Calculated properties

r²SCAN+rVV10 run on Rb2Na3InBr6 in C2/m finished: volume = 32 Å³ per atom
r²SCAN+rVV10 run on Cu2CdSnTe3S in Cm finished: electrons per atom (filled shells, Sn 5p) = 2.2, electrons per atom (filled shells, Te 5s) = 1.8, band centre from the valence band top (filled shells, Te 5s) = -11.72 eV, electrons per atom (filled shells, Te 5p) = 4.6, band centre from the valence band top (filled shells, Te 5p) = -3.17 eV, electrons per atom (filled shells, S 3p) = 4.9
r²SCAN+U+rVV10 run on BaMnIn2I6 in R3 finished: volume = 43 Å³ per atom
r²SCAN+rVV10 run on C15H9BrN2O3S in P-1 finished: mean Bader charge (C) = 0.13 e, mean Bader charge (H) = 0.10 e, mean Bader charge (O) = -0.72 e, mean Bader charge (N) = -0.45 e, mean Bader charge (S) = 0.30 e, mean Bader charge (Br) = -0.02 e
r²SCAN shifted to the HSE06 gap with spin–orbit coupling run on BaBiS2F in P4/nmm finished: refractive index at 589 nm (across c) = 4.10, refractive index at 589 nm (along c) = 2.90
DFT-r2SCAN run on Pt2CuGe in Cmcm finished: electrons per atom (filled shells, Pt 5d) = 9.0, band centre from the Fermi level (filled shells, Pt 5d) = -3.69 eV, electrons per atom (filled shells, Cu 3d) = 9.7, band centre from the Fermi level (filled shells, Cu 3d) = -2.52 eV, electrons per atom (filled shells, Ge 4s) = 1.5, band centre from the Fermi level (filled shells, Ge 4s) = -9.46 eV
r²SCAN+U run on ZnCoP2O7 in P-1 finished: magnetic moment = 0.0 μB per atom
DFT-r2SCAN run on Ca2CdO3 in Immm finished: nearest neighbours (Ca–O) = 2.37 Å, nearest neighbours (Cd–O) = 2.38 Å